optB88-vdW//rev-vdW-DF2 run on the reaction OC(O)CHCO* → CHC(O)O* + CO* on Rh(100) (remark: the same calculation in rev-vdW-DF2 missed its lab check) finished: forward activation barrier from the adsorbed reactant = 0.83 eV
RPBE//rev-vdW-DF2 run on dissociation of adsorbed N2O into adsorbed N2 and O on the Ir(111) surface precovered with 1.9 MeCp ligands per nm², periodic surface cell of 1.61 square nanometres (remark: the reactant is unbound in this method, so this means little) finished: forward activation barrier from the adsorbed reactant = 0.05 eV
r²SCAN+rVV10//rev-vdW-DF2 run on elementary step HCOOH* ⟶ HCOO* + H* on a Ru(0001) surface precovered with 2,3-dimethylbutadiene at 1.3 nm⁻², 1.59 nm² cell, dmbd: 2,3-dimethylbutadiene (remark: the same calculation in rev-vdW-DF2 missed its lab check on clean surfaces' barriers) finished: forward activation barrier from the adsorbed reactant = 0.22 eV, reverse E_a relative to isolated adsorbed products = 1.52 eV
rev-vdW-DF2 run on AlH(CH3)2I* → Al(CH3)2I* + H* step on the (001) face of Al/Cu-terminated η2-CuAl, indexed with b < c < a (remark: this method missed its lab check; the barrier may be too low, as DFT didn't follow the whole path) finished: forward activation barrier from the adsorbed reactant = 0.80 eV